DFT results

Compound, Space group, System, Functional, net spin within the atom's Voronoi cell [electrons]
monoclinic HfO2, P21/c, "F on O's site next to La on Hf's site, charge +1, spin 1/2, on the O site with 3 Hf at a mean 2.08 Å, about C1 symmetry, nucleus: F with 2 Hf at 2.08 to 2.23 Å and 1 La at 2.32 Å, part of the defect, 3.11 Å from the atom with the most spin", PBEsol on HSE06 geometries, 0.000
4H-SiC, P63mc, "pair made of hydrogen in an interstitial position and vanadium at the silicon position, 4H polytype, charge -2, spin 1, on the quasi-cubic site of Si, about Cs symmetry, nucleus: Si with 4 C at 1.83 to 1.93 Å and 1 H at 1.87 Å, 2.94 Å from the atom with the most spin, mean of 2 alike", PBEsol on HSE06 geometries, 0.015